[SG4] NiAs-type NbS(112̄0) surface [P6₃/mmc], 9.8 Å slab (remark: doubtful: it includes the strain energy of another functional's geometry): surface energy σ = 1.4 J m-2
[HISS] monoclinic fergusonite LuNbO₄: calculated maximum gap around the Fermi energy = 6.068 eV, calculated HOMO-LUMO energy gap ΔEHL = 6.068 eV